Calculated properties

* GB diffusion of N in bcc Mo (along the Σ5(310)[001] STGB): RPBE (remark: the same calculation in r2SCAN missed its lab check) segregation energy relative to the most stable site in bulk Mo (negative = favourable) -1.70 eV